Mg4SSe2Te (C2, No. 5) was studied in HSE06 hybrid DFT, where its formation energy equals -1.3 eV/atom.

Within r2SCAN meta-GGA, Hg2Mg3S4Se (R3m, No. 160) is found to have a formation energy of -1.0 eV/atom.

Within HSE06 hybrid DFT, C24H10F24N10Ir2 (P-1, No. 2) (remark: doubtful: it includes the strain energy of another functional's geometry) is found to have a formation energy of -0.8 eV/atom.

Within r2SCAN+D3(BJ), VWMo2Se8 (Imm2, No. 44) is found to have a formation energy of -0.7 eV/atom.

Within MACE-MPA-0 (machine-learned potential), WSi8 (I4/mmm, No. 139) is found to have a formation energy of 0.4 eV/atom.

Within vdW-DF2, Mg2RuPdZn (Imm2) (remark: doubtful: it includes the strain energy of another functional's geometry) is found to have a formation energy of -0.3 eV/atom.

Sb3GaPAs3 (Cm, No. 8) was studied in PET-OMAD-S (machine-learned potential), where its formation energy equals 0.1 eV/atom.

Within RPA@r2SCAN, CsLaSTe (R3m, No. 160) is found to have a formation energy of -1.9 eV/atom.

Within r2SCAN meta-GGA, NbGaF3 (Pm-3m, No. 221) is found to have a formation energy of -1.8 eV/atom.

Within BEEF-vdW, Fe2Co2Ni3 (Cmmm, No. 65) (remark: doubtful: it includes the strain energy of another functional's geometry) is found to have a formation energy of 0.0 eV/atom.

Ba3PbO4 (Amm2, No. 38) was studied in DFT (PBEsol), where its formation energy equals -2.3 eV/atom.

La2GeBr2 (P-3m1, No. 164) was studied in r2SCAN+D3(BJ), where its formation energy equals -1.9 eV/atom.

delta-AuSn was studied in r2SCAN-L, where its formation energy equals -0.1 eV/atom. Experiment gives it a formation enthalpy of -31 kJ/mol, or -0.16 eV/atom (nickel arsenide structure).

Within HSE06 hybrid DFT, CdCu8 (I4/mmm) is found to have a formation energy of 0.0 eV/atom.

Within DFT-LDA, Co3Ti2Si (P-3m1, No. 164) (remark: doubtful) is found to have a formation energy of -0.6 eV/atom.

Within DFT (PBEsol), Co3Si (Pm-3m) (spins ferromagnetic) is found to have a formation energy of -0.3 eV/atom.